Simulation summary

| Formula | Symmetry | Method | Remark | Formation energy [eV per atom] |
|---|---|---|---|---|
| BaSrCuGe | #160 | optB88-vdW | doubtful: it includes the strain energy of another functional's geometry | -0.36 |